Calculated properties

Q: What does r2SCAN give for an O vacancy holding one H (charge 0; as H on metal; the missing O was bonded to 2 In and 1 Ga; nearest metals Ga at 1.9 Å, In at 2.3 Å, Zn at 2.7 Å, In at 2.7 Å and In at 3.6 Å) in amorphous InGaZnO4 (cooled at 270 K/ps) (remark: not checked against measurements; a learned potential made the glass; it may ionize in a larger cell; this form is never the stable one in HSE06)?
A: The overall ESR hyperfine broadening from In, Ga and H nuclei (standard deviation σ) is 165.9 mT, the second-moment width √M_2 of the full In, Ga and H ESR hyperfine envelope omitting the nucleus with the largest share of M_2 is 28.2 mT and the fractional spin participation ratio in a supercell of approximately 170 atoms is 0.020.